First-principles data

We ran SevenNet-0 (machine-learned potential) on cubic Pd2NiSn (Fm-3m, no. 225) and found that its V/N is 15.7 Å^3/atom. When cubic ZrNi4Ag (F-43m, no. 216) (+2.4% biaxial strain in the (001) plane, other dimensions held) is calculated with r2SCAN meta-GGA, the ⟨dNN⟩ is 2.549 angstrom, the minimum first-shell coordination distance d_min of Ni is 2.413 angstrom and the d_max from Ni to its first coordination shell is 2.466 angstrom. We ran N12 on InNiF6 (R-3) (+3% uniaxial strain along [0001], other dimensions held) and found that its theoretical energy gap is 0.00 eV. We ran LC-ωPBE on rhombohedral CsRbHCl (R3m, no. 160) (+0.8% biaxial strain in the (0001) plane) and found that its theoretical energy gap is 9.39 eV. When B2 CoFe (Pm-3m, no. 221) (-1.2% biaxial strain in the (110) plane) is calculated with r2SCAN meta-GGA, the magnetization M is 2.40 Bohr magnetons per atom. Experiment gives unstrained CoFe (Pm-3m) a saturation moment per atom of 2.4 μB (nearly complete atomic order). We ran r2SCAN meta-GGA on tetragonal Zr2NiZn (P4/mmm, no. 123) and found that its V/N is 17.3 Å^3/atom. When Pt3Se4TeS (Cm) is calculated with r²SCAN+D3(BJ), the E_f is -0.43 eV/atom. We ran HISS on orthorhombic TaW2MoSi8 (Cmmm, no. 65) and found that its theoretical energy gap is 0.00 eV. When monoclinic LaIn2BiTe4 (P2/m, no. 10) is calculated with BEEF-vdW, the E_f is -0.68 eV/atom. When orthorhombic ScTiB4 (Immm, no. 71) is calculated with SevenNet-l3i5 (machine-learned potential), the V/N is 9.2 Å^3/atom. We ran OFR2 on tetragonal NaGaVO4 (I-4, no. 82) (remark: doubtful: it includes the strain energy of another functional's geometry) and found that its E_f is -2.07 eV/atom. When Zr2Ag3 (P4/nmm) (-2% biaxial strain in the (100) plane) is calculated with r2SCAN meta-GGA, the electronic DOS in a window of about ±0.2 eV centered on the Fermi energy is 0.558 states/eV per atom, the E_strained − E_unstrained is 3.736 meV per atom and the mean in-plane normal stress in the tension-positive convention is -1.538 GPa. We ran DFT-LDA on cubic RbLiO (F-43m, no. 216) and found that its CBM effective mass is 0.41 mₑ. We ran AM05 on tetragonal MnZn2CoSe4 (P-42m, no. 111) (-0.75% uniaxial strain along [001]) and found that its electronic DOS in a window of about ±0.2 eV centered on the Fermi energy is 0.756 states/eV per atom, its degree of spin polarisation around EF is -10.99 % and its largest local spin magnetic moment μ_spin is 3.974 μ_B. We ran DFT (PBEsol) on cubic ScPdNiIn (F-43m, no. 216) and found that its C44 is 70.32 GPa, its ħω_p (directional average) is 5.502 eV, its direction-averaged ρλ is 9.531 10⁻¹⁶ Ω m², its Poisson's ratio (Voigt–Reuss–Hill average) is 0.346, its isotropic aggregate VP is 4.836 km/s and its vt (polycrystal) is 2.347 km/s. We ran HSE06 hybrid DFT on rhombohedral B7P2As3Sb2 (R3m, no. 160) and found that its E_f is 0.00 eV/atom. We ran r2SCAN meta-GGA on monoclinic Mg4TaPN6 (Cm, no. 8) and found that its harmonic mean of the directional hole effective masses is 1.675 mₑ. When monoclinic Ba2MgZnAl (Cm, no. 8) is calculated with PET-OMat-S (machine-learned potential), the max. Γ phonon freq. (computed cell) is 269.8 cm-1 and the alloy formation enthalpy from the Immm parent compounds Ba2Zn2Al and Ba2Mg2Al is 10.78 meV per atom. When Be2ZnSe3 (Cc) (+2.4% biaxial strain in the (001) plane) is calculated with r2SCAN meta-GGA, the lattice constant a is 6.673 angstrom, the unit-cell edge length b is 11.59 angstrom, the unit cell dimension c is 6.459 angstrom, the mass density is 4.524 g cm⁻³, the ⟨dNN⟩ is 2.285 angstrom and the minimum first-shell coordination distance d_min of Be is 2.252 angstrom. When orthorhombic InGaMgO4 (Imma, no. 74) is calculated with TASK, the CBM effective mass is 0.33 mₑ. When orthorhombic Mg2AsN3 (Cmc21, no. 36) is calculated with MN12-SX, the theoretical energy gap is 4.26 eV. When orthorhombic SbN2F5 (Immm, no. 71) is calculated with r²SCAN+D3(BJ), the lowest zone-center optical phonon frequency (negative if imaginary) is 51.02 cm-1. When HfPb2GeO8 (Cmm2) is calculated with DFT-LDA, the CBM effective mass is 0.20 mₑ. We ran MACE-MPA-0 (machine-learned potential) on Ba2SrMn2O8 (R-3m) (-0.75% biaxial strain in the (0001) plane) (remark: without LO-TO splitting) and found that its highest Γ-point phonon frequency is 839 cm-1.